First-principles data

formula; space group; theory; result
BeF6Ge2; C2, No. 5; HSE06; calculated E_g^dir 5.88 eV
Li3Zn3Sb2As; Imm2; HSE06; "calculated E_g^dir 1.20 eV; crystal density 4.92 g/cm^3; formation energy with respect to competing phases 10 meV atom⁻¹"
Br5Cd3I; Pmn2_1, No. 31; HSE06+D3; "calculated E_g^dir 2.75 eV; crystal density 5.45 g/cm^3; formation energy with respect to competing phases 26 meV atom⁻¹"
GeI3Rb; Cc, No. 9; HSE06; calculated E_g^dir 2.72 eV